Q: What does HSE06@PBE give for CsGaS2-mC16 (under uniaxial strain of +1% in the [010] direction, other dimensions fixed)?
A: The calculated VBM–CBM gap is 4.0 eV.

Task: estimate the revTPSS result for tetragonal NiCdZn2 (space group P4/mmm, #123).
Answer: calculated VBM–CBM gap 0.0 eV

Q: What does r²SCAN give for tetragonal CrOsO6 (space group P4/mbm, #127)?
A: The density is 5.906 g cm⁻³, the mean distance to the closest neighbouring atom is 1.829 Å, the unit cell dimension a is 5.091 Å, the unit-cell parameter c is 7.337 Å and the ⟨d_NN⟩ (Os site, 6-fold coordination) is 1.850 Å.

Q: What does r²SCAN give for tetragonal Na3BiO4 (space group I-42m, #121)?
A: The lowest zone-centre optic mode frequency (negative when imaginary) is 137.2 cm⁻¹.